DFT results

PW91 predicts that WCo2 [P-3m1] has a density of states within about 0.2 eV of the Fermi level of 1.276 states/eV per atom, a mean Fermi velocity of 2.451 10⁵ m/s, a spin polarisation near the Fermi level of -39.78 % and a largest spin moment on one atom of 0.406 μB.